crystal	space group	method	volume [Å³ per atom]
cubic ZrS2	Fm-3m, #225	PBEsol	19.8